Within r2SCAN+rVV10, monoclinic Ni3Sn4 (001) on top of cubic BaZrO3 (100) is found to have a shortest distance across of 2.06 Å and an interface dipole of 1.46 eV.
Within r2SCAN+rVV10, cubic SrF2 (111) on top of t-ZrO2 (100), lattice match 2 is found to have a work of separation of 1.27 J/m², a shortest distance across of 2.16 Å and an interface dipole of -0.390 eV.